Computed values

Within r2SCAN+rVV10, the reaction AsH3(g) → AsH2* + H* (dissociative adsorption; AsH2 goes to the Al atom and H to the As atom) at two bonded surface atoms (bare Al and bare As) on clean AlAs(110) (1.36 nm² cell) is found to have a As-Al distance at the transition state (a bond that the reaction forms) of 2.55 Å, a H-As distance at the transition state (a bond that the reaction forms) of 1.80 Å, a As-H distance at the transition state (a bond that the reaction breaks) of 2.09 Å and a lower bound on the transition state's imaginary frequency of 478 cm-1.